Ca(SH)Cl (C2/m)
functional: r2SCAN+rVV10
effective hole mass for density of states calculations: 6.7 m_0
effective density of states at the valence band edge at room temperature: 4.3e+20 cm^-3
splitting of the top two valence bands: 0.43 eV

Hg2GeO4 (#70)
functional: DFT-r2SCAN
effective hole mass for density of states calculations: 10 m_0
effective density of states at the valence band edge at room temperature: 8e+20 cm^-3
splitting of the top two valence bands: 0.00 eV

V6O5F19 (#1)
functional: r2SCAN+U+rVV10
effective hole mass for density of states calculations: 10 m_0
effective density of states at the valence band edge at room temperature: 8.3e+20 cm^-3
splitting between the top valence band and the next same-spin band: 1.40 eV

C12H12Br2CdN2O2 (#2)
functional: r2SCAN+rVV10
effective hole mass for density of states calculations: 6.8 m_0
effective density of states at the valence band edge at room temperature: 4.5e+20 cm^-3
splitting of the top two valence bands: 0.16 eV

Tl2RuBrCl5 (#42)
functional: r2SCAN+rVV10
effective hole mass for density of states calculations: 6.1 m_0
effective density of states at the valence band edge at room temperature: 3.8e+20 cm^-3
splitting between the top valence band and the next same-spin band: 0.48 eV

potassium niobium chloride KNb2Cl11 (#2)
functional: r2SCAN+rVV10
effective hole mass for density of states calculations: 4.2 m_0
effective density of states at the valence band edge at room temperature: 2.2e+20 cm^-3
splitting of the top two valence bands: 0.03 eV

MnBrF (#11)
functional: r2SCAN+U+rVV10
effective hole mass for density of states calculations: 6.2 m_0
effective density of states at the valence band edge at room temperature: 3.9e+20 cm^-3
splitting between the top valence band and the next same-spin band: 0.00 eV

NaBiGeS3 (#11)
functional: r2SCAN+rVV10
effective hole mass for density of states calculations: 1.6 m_0
effective density of states at the valence band edge at room temperature: 5.2e+19 cm^-3
splitting of the top two valence bands: 0.51 eV

GaHSe (Cm)
functional: r2SCAN+rVV10
effective hole mass for density of states calculations: 4.2 m_0
effective density of states at the valence band edge at room temperature: 2.1e+20 cm^-3
splitting of the top two valence bands: 0.60 eV

bismuth scandium indium sulfide BiScIn2S6 (#11)
functional: r2SCAN+rVV10
effective hole mass for density of states calculations: 2.8 m_0
effective density of states at the valence band edge at room temperature: 1.2e+20 cm^-3
splitting of the top two valence bands: 0.05 eV

gold aluminum telluride AuAlTe2 (#49)
functional: r2SCAN+rVV10
effective hole mass for density of states calculations: 0.58 m_0
effective density of states at the valence band edge at room temperature: 1.1e+19 cm^-3
splitting of the top two valence bands: 0.32 eV

C8H2Cl2O4Zn (#14)
functional: r2SCAN+rVV10
effective hole mass for density of states calculations: 3.9 m_0
effective density of states at the valence band edge at room temperature: 1.9e+20 cm^-3
splitting of the top two valence bands: 0.07 eV

YAt2Br (#12)
functional: r2SCAN+rVV10
effective hole mass for density of states calculations: 0.97 m_0
effective density of states at the valence band edge at room temperature: 2.4e+19 cm^-3
splitting of the top two valence bands: 0.53 eV

Sr(H2S)(SH)2 (#26)
functional: r2SCAN+rVV10
effective hole mass for density of states calculations: 9.9 m_0
effective density of states at the valence band edge at room temperature: 7.8e+20 cm^-3
splitting of the top two valence bands: 0.00 eV

NbO2I (#62)
functional: r2SCAN+rVV10
effective hole mass for density of states calculations: 1.9 m_0
effective density of states at the valence band edge at room temperature: 6.5e+19 cm^-3
splitting of the top two valence bands: 0.00 eV

GeNTe (#12)
functional: r2SCAN+rVV10
effective hole mass for density of states calculations: 0.56 m_0
effective density of states at the valence band edge at room temperature: 1.1e+19 cm^-3
splitting of the top two valence bands: 1.15 eV

TlTaOI4 (#5)
functional: r2SCAN+rVV10
effective hole mass for density of states calculations: 1.8 m_0
effective density of states at the valence band edge at room temperature: 6.1e+19 cm^-3
splitting of the top two valence bands: 0.05 eV

WP4O13 (P-1)
functional: r2SCAN+rVV10
effective hole mass for density of states calculations: 9.7 m_0
effective density of states at the valence band edge at room temperature: 7.6e+20 cm^-3
splitting of the top two valence bands: 0.00 eV

CuUCl6 (Cm)
functional: r2SCAN+rVV10
effective hole mass for density of states calculations: 16 m_0
effective density of states at the valence band edge at room temperature: 1.7e+21 cm^-3
splitting between the top valence band and the next same-spin band: 0.02 eV

CuPtCl6 (C2/m)
functional: r2SCAN+rVV10
effective hole mass for density of states calculations: 4.0 m_0
effective density of states at the valence band edge at room temperature: 2e+20 cm^-3
splitting between the top valence band and the next same-spin band: 0.50 eV

Au4AtCl3 (#35)
functional: r2SCAN+rVV10
effective hole mass for density of states calculations: 1.0 m_0
effective density of states at the valence band edge at room temperature: 2.5e+19 cm^-3
splitting of the top two valence bands: 0.42 eV

ZrSe2S (#11)
functional: r2SCAN+rVV10
effective hole mass for density of states calculations: 1.2 m_0
effective density of states at the valence band edge at room temperature: 3.5e+19 cm^-3
splitting of the top two valence bands: 0.17 eV

Ti2I3Cl (#31)
functional: r2SCAN+U+rVV10
effective hole mass for density of states calculations: 9.1 m_0
effective density of states at the valence band edge at room temperature: 6.9e+20 cm^-3
splitting between the top valence band and the next same-spin band: 0.00 eV

YAtCl2 (#12)
functional: r2SCAN+rVV10
effective hole mass for density of states calculations: 7.7 m_0
effective density of states at the valence band edge at room temperature: 5.3e+20 cm^-3
splitting of the top two valence bands: 0.12 eV